At the r2SCAN+rVV10 level, C$_{6}$H$_{13}$NO$_{3}$ (P-1, triclinic) shows a hole effective mass at 9° from the a axis of 2.5 m_e and an effective hole mass 13° away from the [11−1] direction of 6.4 m_e. According to r2SCAN meta-GGA, Ca3B2N4 (Pnnm) has a hole effective mass along the a axis of 0.95 m_e, an effective hole mass parallel to b of 1.1 m_e and a hole effective mass along [001] of 1.5 m_e. At the r2SCAN meta-GGA level, KCu2F5 (C2/c) shows a hole effective mass m$_{h}$* at 16° from [001] of 13 m_e, an effective hole mass parallel to b of 17 m_e and a hole effective mass at 16° from the normal to the bc plane of 30 m_e. At the r2SCAN+rVV10 level, C$_{13}$H$_{17}$NOS (P-1, triclinic) shows a hole effective mass at 5° from the normal to the bc plane of 3.4 m_e, an effective hole mass 19° away from the [01−1] direction of 24 m_e and an effective hole mass 14° away from the [011] direction of 38 m_e. At the r2SCAN+rVV10 level, C4H6N2O3 (P212121) shows a hole effective mass along [001] of 3.8 m_e, a hole effective mass along the a axis of 18 m_e and an effective hole mass parallel to b of 22 m_e. According to r2SCAN meta-GGA, La$_{2}$MgNbO$_{6}$ (P2$_{1}$/c, monoclinic) has a hole effective mass at 7° from the normal to the ab plane of 3.4 m_e, an effective hole mass parallel to b of 5.4 m_e and a hole effective mass at 7° from the a axis of 9.0 m_e. At the r2SCAN+U level, Li$_{5}$Ni$_{3}$Mn$_{2}$O$_{10}$ (P-1, triclinic) shows a hole mass m$_{h}$ at 10° off the b-axis of 3.4 m_e, an effective hole mass 6° away from the [10−1] direction of 7.5 m_e and a hole effective mass at 23° from the normal to the bc plane of 8.8 m_e. At the r2SCAN+rVV10 level, NaBaSbSe$_{3}$ (P2$_{1}$/c, monoclinic) shows a hole effective mass at 5° from the a axis of 1.8 m_e, an effective hole mass parallel to b of 2.1 m_e and a hole effective mass at 5° from the normal to the ab plane of 2.9 m_e.